{"compound": "amorphous InGaZnO4 (cooled at 270 K/ps)", "system": "O atom (neighbours Zn at 2.03 Å (which has 5 O), In at 2.05 Å (6 O), In at 2.14 Å (4 O); 3.57 Å from the defect) at an O vacancy holding one H (charge -1; as H on metal; the missing O was bonded to 1 In, 1 Ga and 1 Zn; nearest metals Zn at 1.6 Å, In at 2.0 Å, Ga at 2.5 Å, Zn at 3.1 Å and Zn at 3.5 Å)", "method": "LAK on r²SCAN geometries", "remark": "such values missed their lab check; a learned potential made the glass; it may ionize in a larger cell; metals trap two of the electrons, and in HSE06 such forms are almost never as stable as charge +1; includes a lasting rearrangement of the glass", "quadrupole coupling C_Q of ¹⁷O [MHz]": 4.76, "field-gradient asymmetry η": 0.07}